Simulation summary

SiO2(101) (α-cristobalite, single SiOH: 4.9 nm⁻²), C atom (in C12H15Hf; bonded to H, 2 C and Hf; one of 8 alike) of the adsorbed product of the step O-Hf(MeCp)2(OMe)* → O-HfH(MeCp)2* + H2C=O (earlier: Hf(MeCp)2Me(OMe) binds at O-H and loses Me as CH4), coverage = 0.61/nm2 / r²SCAN+rVV10 (remark: the product may have lower forms) / length of the C–H bond 1.08 Å / length of the C–C bond 1.41 Å / length of the C–Hf bond 2.48 Å / height above the topmost non-hydrogen atom of the adsorbate-free surface 2.5 Å
Ru(0001), with a quarter layer of O in hcp hollows (2×2), C atom (in C11H13Hf; bonded to H, 2 C and Hf; one of 10 alike) of reacted HfCp2Me2 (split into C11H13Hf (on O) and CH3 (on Ru)), coverage 0.99 per nm² / r²SCAN+rVV10 (remark: other products may be lower) / length of the C–H bond 1.08 Å / shortest C-C bond distance 1.41 Å / largest bonded C–C distance 1.42 Å / length of the C–Hf bond 2.53 Å / height above the topmost non-hydrogen atom of the adsorbate-free surface 3.3 Å
monoclinic HfO2(-111) hydroxylated to 2.3 bridged and 2.3 terminal OH groups/nm², C atom (bonded to 3 H and C) of intact adsorbed butanal, coverage = 0.76/nm2 / r²SCAN+rVV10 (remark: a bond of the surface opens) / length of the C–H bond 1.09 Å / length of the C–C bond 1.52 Å / height above the topmost non-hydrogen atom of the adsorbate-free surface 3.3 Å
bare Mo(110), C atom (in CH3O; bonded to 3 H and O) of reacted Si(nPr)(OMe)3 (split into C5H13O2Si (on Mo) and CH3O (on Mo)), coverage 0.65 per nm² / r²SCAN+rVV10 (remark: other products may be lower) / length of the C–H bond 1.09 Å / length of the C–O bond 1.44 Å / height above the topmost non-hydrogen atom of the adsorbate-free surface 2.9 Å